Crystal & Space group & Case & Functional & Remark & ω_max(Γ) [cm^-1] \\
\hline
Rb2NiTe2 & Immm, #71 & shear strain of +4.5% between the [100] and [010] directions & PBE & without LO-TO splitting & 232 \\